Computed values

stack of α-In2Se3 (fourfold side up), α-In2Se3 (fourfold side down) and α-In2Se3 (fourfold side down) (bottom to top) in AcBbA BcCaB CaAbC stacking, stacking written from the bottom layer up, anion sites capitalized by r2SCAN+rVV10 (remark: not checked against measurements; rough, as the gap is nearly or fully closed) -> distance between neighboring atomic planes at the interface of layers 1 and 2 from the bottom 3.128 angstrom, distance between neighboring atomic planes at the interface of layers 2 and 3 from the bottom 3.058 angstrom
one Ni atom on free-standing pristine monolayer 1T-PtSe2, where it lands, in a periodic sheet of 48 atoms by r2SCAN+rVV10 -> HOMO energy referenced to vacuum at the atom-bearing face -5.20 eV, absolute LUMO level on the vacuum scale, atom side -4.61 eV